compound	space group	theory	bulk modulus B [GPa]
Be9BO9N	Pmm2	DFT (r2SCAN)	237
TlBaF5	Pnma	r2SCAN+rVV10	62
sodium hexafluorohafnate(IV) (Na2HfF6)	P-31m	DFT (r2SCAN)	49
NiN2O2F4	C2/m	r2SCAN+rVV10	54